First-principles data

[PBEsol on HSE06 geometries] monoclinic HfO₂, La substituting for Hf neighboring In substituting for Hf, charge -1, spin 1/2, about C1 symmetry, nucleus: Hf with 7 O at 2.05 to 2.21 Å, 2.18 Å from the atom with the most spin (remark: this charge is never the stable one; the isotropic part lacks core polarization): isotropic ¹⁷⁷Hf hyperfine coupling a = -7.92 MHz, axial ¹⁷⁷Hf hyperfine coupling b (A∥ = a + 2b) = -0.36 MHz
[harmonic transition-state theory on r²SCAN+rVV10//rev-vdW-DF2] decomposition of surface-bound CHCHCCH to surface-bound C₂H₂ and CHC on aluminum-terminated NiAl(100) (remark: the same calculation in rev-vdW-DF2 missed its lab check on barriers): log10 of the forward rate constant in s⁻¹ (200 °C) = -3.5, log10 of the forward rate constant in s⁻¹ (300 °C) = -0.5, log10 of the forward rate constant in s⁻¹ (400 °C) = 1.6, log10 of the backward rate constant in s⁻¹ (300 °C, per site at unit coverages) = 0.1